Simulation summary

Task: estimate the r²SCAN ΔSCF result for the (N_S–V_S) defect complex in 2H-WS2 (2H polytype, at the measured lattice, charge +1, atom: S with 3 W at 2.37 to 2.42 Å, 3.3 Å from the defect) (remark: such values missed their lab check, which had only other elements).
Answer: EB(S 2p) − EB(S 2p, perfect crystal) 0.54 eV, initial-state term of ΔEB(S 2p) (defective minus perfect crystal) 0.58 eV and core-hole screening component of the sulfur 2p XPS chemical shift vs. the defect-free crystal -0.04 eV